DFT results

crystal & case & theory & remark & ⁷¹Ga quadrupolar coupling constant C_Q [MHz] & quadrupolar asymmetry parameter η$_Q$ \\
\hline
amorphous InGaZnO4 (cooled at 270 K/ps) & Ga atom (bonded to 4 O; 2.28 Å from the defect) at interstitial H (charge -1; as H on metal; nearest metals Ga at 1.6 Å, Ga at 2.3 Å, In at 2.5 Å, Ga at 3.0 Å and Ga at 3.2 Å) & r²SCAN & such values missed their lab check; a learned potential made the glass; usually not the lowest form at this charge & 24.0 & 0.58 \\